Calculated properties

DFT (PBEsol) predicts that InNbC2 [P63mc] (-4.5% biaxial strain in the (0001) plane) (remark: doubtful) has a conduction-band effective mass of 0.34 m_e.